Simulation summary

Formula	Symmetry	Method	Result
Ba<sub>2</sub>GeAsN	P2<sub>1</sub>/m	r²SCAN+rVV10	elastic constant (C11) 86.0 GPa; elastic constant (C12) 32.1 GPa; elastic constant (C13) 36.6 GPa; elastic constant (C22) 62.2 GPa; elastic constant (C23) 26.5 GPa; elastic constant (C33) 82.3 GPa
SrVAsO<sub>6</sub>	P-31c	r²SCAN	elastic constant (C11) 256 GPa; elastic constant (C12) 131 GPa; elastic constant (C13) 59.4 GPa; elastic constant (C33) 133 GPa; elastic constant (C44) 44.0 GPa; elastic constant (C15) 24.9 GPa